Crystal & Symmetry & Functional & Remark & net magnetization [μB per atom] \\
\hline
ThCr2Si2-type SrPd2Sb2 & I4/mmm & DFT (r2SCAN) & - & 0.0 \\
orthorhombic Pd2Se & Pnma, #62 & DFT (r2SCAN) & - & 0.0 \\
orthorhombic NaTmTi2O6 & Pmn21, #31 & HSE06+D3 & 4f moments left out & 0.0 \\
trigonal Al2WO6 & P-31m, #162 & hybrid DFT (HSE06) & - & 0.0 \\
monoclinic Zn24PaV15O64 & Cm, #8 & DFT (r2SCAN) & - & 0.0 \\
orthorhombic LaPd2As & Pnma, #62 & DFT (r2SCAN) & - & 0.0 \\
orthorhombic NaPb3Te4 & Cmmm, #65 & r2SCAN+rVV10 & - & 0.0 \\
orthorhombic Sm2Cd3Sn3 & Pmmm, #47 & r2SCAN+rVV10 & 4f moments left out & 0.0 \\
rhombohedral ZnMnSiO4 & R-3, #148 & r2SCAN+U & - & 0.0 \\
monoclinic LuSb15Br48 & Cm, #8 & HSE06+D3 & - & 0.0 \\
orthorhombic Mn3Fe3Ga2 & Pmmm, #47 & DFT (r2SCAN) & - & 0.0 \\
orthorhombic UIrSi & Pnma, #62 & r2SCAN+rVV10 & - & 0.0 \\